First-principles data

Al-substituting Ti at the [001] symmetric tilt Σ5 (310) grain boundary in CsCl-type RhAl, substituting on the most compressed Al site, one solute atom per 0.84 nm² by DFT (r2SCAN) (remark: not checked against measurements) => segregation energy from a substitutional site in bulk RhAl (negative if bound) -0.34 eV